First-principles data

compound & space group & system & theory & remark & result \\
\hline
amorphous 1:2:1 indium-gallium-zinc oxide & - & Zn atom (with a share of the trapped electrons; neighbours O at 1.97, 2.03 and 2.28 Å; nearest metal Ga at 2.36 Å; 2.78 Å from the defect) at interstitial H (charge -1; as a hydroxyl; nearest metals Zn at 2.2 Å, Ga at 2.2 Å, In at 2.7 Å, Zn at 2.8 Å and Ga at 3.1 Å) & HSE06 ΔSCF on r²SCAN geometries & not checked against measurements; a learned potential made the glass; metals trap two of the electrons, and in HSE06 such forms are almost never as stable as charge +1; without the cell's charged background, about 0.2 eV higher per unit of positive charge & Zn 2p core-level binding energy shift relative to the Zn average in the defect-free film -0.10 eV \\
pristine Ir(111) & - & ordered monolayer of the carboxylic acid C5H10O2 (R-COOH → RCOO* + ½ H2, R = butyl), grafting density 4.49 molecules/nm², 2 per simulation cell & rev-vdW-DF2 & this kind of calculation missed its lab check; such tilts were far too large & average inclination of the tails to the substrate normal 41 degrees \\
180°-twisted GeI$_2$ bilayer with AbC AcB stacking & - & anion positions in capital letters, lowest atomic plane first & optB86b-vdW & not checked against measurements & electrostatic potential of the top vacuum region relative to the bottom one 9.3 mV; interlayer shear mode frequency in the rigid-layer approximation 12.5 1/cm; wavenumber of the rigid-layer breathing mode 24.8 1/cm; atom-averaged electrostatic potential of the upper layer minus that of the lower layer 9.5 mV \\
GaAs (gallium arsenide) & - & tellurium-nitrogen pair ($\mathrm{Te_{As}}$–$\mathrm{N_{As}}$), charge +1, Cs symmetry, local vibrational mode: the 3rd highest of 3 & r2SCAN & - & harmonic wavenumber 440 1/cm; harmonic vibrational frequency (64-site supercell, single k-point) 435 1/cm; harmonic LVM frequency (defect nitrogen as ¹⁵N instead of ¹⁴N) 426 1/cm \\
first-order saddle point on the gas-phase protolysis pathway from NbCl$_3$I$_2$ + HI to NbCl$_2$I$_3$ + HCl & - & via the spin-singlet route & ωB97X-D3(BJ) & - & length of the developing hydrogen–chlorine bond 1.64 angstrom; BO_Mayer(H–Cl) of the forming bond 0.34 \\
bare anatase TiO2(101) & - & reaction Ti* + 2 Ga(CH3)3(g) → [2 Ga in Ti's place, with 2 CH3 adsorbed]* + Ti(CH3)4(g) at a top Ti atom (originally bonded to 5 O), 1.55 nm² cell & RPBE//r²SCAN+rVV10 & not checked against measurements; a state may be metastable & conversion reaction energy 3.47 eV \\
amorphous indium-zinc oxide (1:5 In:Zn) & - & O atom (bonded to 1 In and 3 Zn; 3.89 Å from the defect) at interstitial H (charge -1; as a hydroxyl; nearest metals Zn at 2.0 Å, Zn at 2.3 Å, Zn at 2.5 Å, Zn at 2.5 Å and Zn at 2.8 Å) & LAK on r²SCAN geometries & such values missed their lab check; a learned potential made the glass; it may ionize in a larger cell; metals trap two of the electrons, and in HSE06 such forms are almost never as stable as charge +1 & oxygen-17 quadrupolar coupling C_Q -2.24 MHz \\
ferroelectric orthorhombic hafnium oxide & - & carbon-for-oxygen substitution, O site surrounded by 4 Hf atoms averaging 2.18 Å away, m$_{tot}$(q = +2) = 0 μB, m$_{tot}$(q = +1) = 1 μB, q = +2 not in its ground-state configuration & HISS & such values missed their lab check & energy released on relaxing charge state +2 from the equilibrium geometry of charge state +1 to its own 1.51 eV; electron–phonon coupling strength (Huang–Rhys factor) in charge state +2, from the geometry of charge state +1 47; effective phonon energy at charge +2, +2/+1 configuration coordinate 28 meV; energy released on relaxing charge state +1 from the equilibrium geometry of charge state +2 to its own 1.56 eV; electron–phonon coupling strength (Huang–Rhys factor) in charge state +1, from the geometry of charge state +2 46; effective phonon energy at charge +1, +2/+1 configuration coordinate 30 meV \\
bulk solid phase of Ga$_2$O$_3$ & C2/m & etch reaction 1/2 Ga2O3(s) + 3 HCl(g) + 2 CH3CN(g) → GaCl3(CH3CN)2(g) + 1.5 H2O(g) & r²SCAN+rVV10 & - & overall reaction energy per atom removed -1.15 eV \\
tetragonal rutile tin dioxide & - & mercury-for-tin substitution, ground-state structure at each charge state q & r2SCAN & the supercell may bias an open shell's anisotropy; not checked against measurements & lowest eigenvalue of the elastic dipole tensor in charge state +1, with the Fermi level at the VBM (positive for lattice expansion) -2.7 eV; middle principal elastic dipole moment at charge +1, Fermi level at VBM (sign convention: positive expands the crystal) 2.3 eV; largest elastic dipole eigenvalue at charge +1, Fermi energy at the valence-band maximum (positive if the lattice expands) 9.5 eV \\
gaseous AlMe(SiH3) & - & name: methyl(silyl)aluminium & binary-encounter-Bethe (BEB) theory on G0W0 levels//ωB97X-D3(BJ) & not checked against measurements & electron energy E$_{max}$ at peak ionization cross section 56 eV \\
F penetration into Al-terminated θ-CuAl$_2$(001) & - & fluorine at 1.4 atoms per nm², moving from its lowest energy minimum at depths up to 2.15 Å to its lowest at depths of 2.15 to 5 Å & r²SCAN+rVV10 + harmonic transition-state theory on rescaled rev-vdW-DF2 geometries and vibrations & not checked against measurements & log₁₀[k(200 °C)/s⁻¹] 7.2; log₁₀[k(300 °C)/s⁻¹] 8.2; log₁₀[k(400 °C)/s⁻¹] 8.9 \\
TiN/o-Hf$_{0.5}$Zr$_{0.5}$O$_2$/TiN stack in short circuit ((001)-oriented Pca2_1 film, N-terminated (111) electrodes) & - & film thickness 10 cation planes, ordered cation arrangement, misfit strain taken up by rock-salt TiN, sharp interfaces, no domain walls, P measured from cubic fluorite & RPBE on r²SCAN+rVV10 geometries & not checked against measurements; an electrode reconstructed & electric field across the film thickness (negative when opposing the polarisation) 7.0 MV/cm \\
single interstitial Re atom in a-Ta$_{40}$W$_{35}$Si$_{25}$ & - & atom relaxed after insertion at the largest voids, unweighted mean over sites & PBEsol on r²SCAN geometries & not checked against measurements; a learned potential made the glass; the glass settled further at some sites & formation energy in the Re-rich limit (bulk Re reference) 0.78 eV \\
AlH3Cl adsorbed on Al-terminated Ni2Al3(10-11) & - & - & optB88-vdW//rev-vdW-DF2 & the same calculation in rev-vdW-DF2 missed its lab check & E$_f$ [reference phases: Al(s), HCl(g), H$_2$(g)] -3.05 eV \\
orthorhombic TiSi$_2$ (titanium disilicide) & Cmcm & titanium vacancy diffusion, self-diffusion, a < c < b setting, each rich limit at the elemental reference or where the vacancy formation energy reaches zero, other phases ignored & optB86b-vdW on r²SCAN geometries & the same calculation in r2SCAN missed its lab check; an upper bound; diffusion in real samples may be far faster & Ti-rich activation energy for diffusion via equilibrium vacancies 8.14 eV; Si-rich activation energy for diffusion via equilibrium vacancies 6.44 eV \\